{"compound": "adsorbate-free Ru(0001) surface", "system": "ordered monolayer of the thiol C6H5F9S (R-SH → RS* + ½ H2, R = 1H,1H,2H,2H-perfluorohexyl)", "method": "rev-vdW-DF2", "remark": "not checked against measurements; a small difference, which magnifies errors", "ΔE per added molecule (2.27 → 2.65 molecules/nm², ΔE < 0 favorable) [eV]": -3.1, "ΔE per added molecule (2.65 → 3.17 molecules/nm², ΔE < 0 favorable) [eV]": -2.3}
{"compound": "bare Cu(110)", "system": "ordered monolayer of the thiol C10H5F17S (R-SH → RS* + ½ H2, R = 1H,1H,2H,2H-perfluorodecyl)", "method": "BEEF-vdW on rev-vdW-DF2 geometries", "remark": "not checked against measurements; without the metal adatoms that real thiolates bind; a thicker slab binds a little more weakly; a small difference, which magnifies errors", "ΔE per added molecule (2.79 → 3.19 molecules/nm², ΔE < 0 favorable) [eV]": -1.9, "ΔE per added molecule (3.19 → 3.72 molecules/nm², ΔE < 0 favorable) [eV]": -2.3}
{"compound": "adsorbate-free Pt(111) surface", "system": "ordered monolayer of the sulfonic acid C6H6O3S (R-SO3H → RSO3* + ½ H2, R = phenyl)", "method": "rev-vdW-DF2", "remark": "not checked against measurements; a small difference, which magnifies errors; at one density or more, includes a rearrangement of the surface", "ΔE per added molecule (3.75 → 4.28 molecules/nm², ΔE < 0 favorable) [eV]": -1.1, "ΔE per added molecule (4.28 → 5.00 molecules/nm², ΔE < 0 favorable) [eV]": -1.1}
{"compound": "bare tetragonal SrTiO3(001), SrO-ended", "system": "ordered monolayer of the phosphonic acid C6H7O3P (R-PO(OH)2 → RPO3H* + H*, R = phenyl, H* on a surface anion)", "method": "r2SCAN+rVV10 on rev-vdW-DF2 geometries", "remark": "not checked against measurements; a small difference, which magnifies errors; at one density or more, protons moved, so the layer isn't quite the equation's product; at one density or more, includes a rearrangement of the surface", "ΔE per added molecule (2.20 → 3.30 molecules/nm², ΔE < 0 favorable) [eV]": -2.5}